Simulation summary

* CaMgIn2Al [I-4m2]: DFT (r2SCAN) ρ 4.275 g/cm3, ⟨dNN⟩ 2.931 Å, length of lattice vector a 4.484 Å, c-axis length 12.40 Å, In-site bond length averaged over the 5 nearest neighbours 2.812 Å
* CsTmS2 [R-3m], +2% biaxial strain in the (0001) plane, other dimensions held: LDA (VWN) total magnetic moment per atom 0.50 μB/atom